Crystal, Space group, System, Method, Remark, Substitutional energy [eV]
A15 Ta3Sn, -, "Mo atom occupying a Sn lattice site, substituted fraction x = 1/8", hybrid DFT (HSE06), -, 0.09
Sr2GeTe4, Ama2, "I atom occupying a Te lattice site (site 3 of 3), substituted fraction x = 1/16", hybrid DFT (HSE06), -, 0.20
CuHg2GaS4, I-4, "Al atom occupying a Hg lattice site (site 1 of 2), substituted fraction x = 1/8", DFT (LDA), doubtful: it includes the strain energy of another functional's geometry, -1.07
Hf3Ta4NbC8, Cm, "P atom occupying a C lattice site (site 2 of 8), substituted fraction x = 1/24", SevenNet-0 (machine-learned potential), -, 0.40
BeCdSn2As4, I-4, "Bi atom occupying a Sn lattice site (site 2 of 2), substituted fraction x = 1/8", DFT (LDA), doubtful: it includes the strain energy of another functional's geometry, 1.21
HfTiNi2Ge4, P4mm, "Zr substituting for Hf, 1 in 4", r²SCAN+SOC, doubtful: it includes the strain energy of another functional's geometry, -0.33
SnGe3Si10, R3m, "P atom occupying a Si lattice site (site 7 of 10), substituted fraction x = 1/30", PET-OMAD-S (machine-learned potential), -, 0.27
Mn3Al10, P63/mmc, "Co substituting for Mn, 1 in 6", r²SCAN+rVV10, -, -0.33
CdHg2Zn5S8, P3m1, "Sb atom occupying a S lattice site (site 5 of 8), substituted fraction x = 1/24", DFT-PBEsol, -, 2.85
MgHf2Ga9, P4/mmm, "Ta atom occupying a Hf lattice site, substituted fraction x = 1/8", hybrid DFT (HSE06), doubtful: it includes the strain energy of another functional's geometry, 1.30
CaPt3B, P-6m2, "N atom occupying a B lattice site, substituted fraction x = 1/6", hybrid DFT (HSE06), -, 5.37
NbPd14Ag, P4/mmm, "Pt atom occupying a Pd lattice site (site 1 of 5), substituted fraction x = 1/28", DFT-PBEsol, -, -0.09
cinnabar-type CdTe, P3121, "Pb atom occupying a Cd lattice site, substituted fraction x = 1/12", PET-MAD-S 1.6 (machine-learned potential), -, 0.40
Ga4Al4PAs7, R3, "Sn atom occupying an Al lattice site (site 2 of 2), substituted fraction x = 1/8", r²SCAN+D3(BJ), -, 1.27
ringwoodite (Mg2SiO4), -, "Mn atom occupying a Mg lattice site, substituted fraction x = 1/16", DFT-PBEsol, -, 3.41
Ni3Si4, R-3m, "Sn atom occupying a Si lattice site (6-fold site), substituted fraction x = 1/16", rev-vdW-DF2, doubtful: it includes the strain energy of another functional's geometry, 0.31
Sc2AsSb, P4/mmm, "Bi atom occupying an As lattice site, substituted fraction x = 1/8", r²SCAN+rVV10, -, 1.20
AgCu2O4, C2/c, "N atom occupying an O lattice site, substituted fraction x = 1/16", DFT (r2SCAN), -, 3.12
Pd8In2Bi, Cmmm, "Zn atom occupying an In lattice site, substituted fraction x = 1/6", rev-vdW-DF2, doubtful: it includes the strain energy of another functional's geometry, 0.56
BaW4O12, Im-3m, "N substituting for O, 1 in 24", r²SCAN+D3(BJ), doubtful, 3.57
Ca6MgGa, C2/m, "Li atom occupying a Ga lattice site, substituted fraction x = 1/4", DFT-PBEsol, doubtful, 0.98
HfNbCS, P-6m2, "Ti atom occupying a Nb lattice site, substituted fraction x = 1/8", DFT (r2SCAN), -, -0.95
stibnite Sb2S3, -, "Cd atom occupying a Sb lattice site (3-fold site), substituted fraction x = 1/16", rVV10, -, 0.53
beta-MoSi2, P6222, "Pd atom occupying a Si lattice site, substituted fraction x = 1/18", PET-OMat-S (machine-learned potential), -, 0.63